DFT results

Crystal & Space group & Case & Functional & Remark & Result & experiment \\
\hline
Mn3FeTe4 (10-10) surface & P-3m1, No. 164 & 10.6 Å film & optB88-vdW & - & density of states within about 0.2 eV of the Fermi energy 0.788 states/eV per atom; near-E_F spin polarization -8.79 %; largest local spin magnetic moment μ_spin 3.787 Bohr magnetons & - \\
WMo3S8 & Pmm2 & As substituting for S (site 3 of 4), 1 in 16 & r²SCAN+D3(BJ)-ATM+SOC & doubtful: it includes the strain energy of another functional's geometry & ΔE_sub 2.19 eV & - \\
Ta2VC3 & P-3m1 & (10-10) surface, 5.4 Å film & PBE & - & surface energy γ 3.25 J/m² & - \\
HfSeTe & Cm, No. 8 & sheet, 1 layer & LDA & - & density of states within about 0.2 eV of the Fermi energy 0.203 states/eV per atom & - \\
Li4MgHg2Ge & R3m, No. 160 & - & r²SCAN+D3(BJ) & - & density of states within about 0.4 eV of the Fermi energy 0.225 states/eV per atom & - \\
B4SbP3 & P-43m, No. 215 & - & r2SCAN & - & volume per atom 13.1 A^3/atom & - \\
Sn2Pb3Se4Te & I4mm, No. 107 & neutral Pb vacancy defect (next to 5 Se and 1 Te), 30-atom cell, from the pure elements & PBE & doubtful: it includes the strain energy of another functional's geometry & formation energy 1.53 eV & - \\
Zn5SSe2Te2 & Cm, No. 8 & neutral antisite Se on the Te sublattice (site 1 of 2), 30-atom cell, from the pure elements & WC & doubtful: it includes the strain energy of another functional's geometry & formation energy -0.91 eV & - \\
α-SnO & P4/nmm & neutral Sn interstitial, 32-atom cell, O-rich & LDA & - & formation energy 6.83 eV & - \\
In2AsBi & - & sheet & PBEsol & doubtful & WF 4.11 eV & - \\
GdCl3 & P63/m & (0001) surface, 6.1 Å film & PBE & - & calculated VBM–CBM gap 1.28 eV & - \\
PbHgTe2 & R3m, No. 160 & - & PW91 & - & harmonic mean of the directional hole effective masses 0.421 m_0 & - \\
LiAg2Cd (110) surface & Fm-3m, No. 225 & 9.1 Å film & PBE & - & WF 3.97 eV & - \\
cristobalite-type BAsO4 & I-4 & - & PBEsol & - & calculated maximum bandgap in the neighbourhood of the Fermi energy 4.358 eV; calculated occupied-unoccupied gap 4.358 eV & - \\
ZrO2 (100) surface & P42/nmc, No. 137 & 10.8 Å film & r2SCAN & - & CBM depth below vacuum 2.05 eV & ZrO2 (phase not stated): electron affinity 2.5 eV \\
ScInAl2O6 (10-10) surface & P-3m1, No. 164 & 11.2 Å film & PBEsol & - & surface energy γ 1.15 J/m² & - \\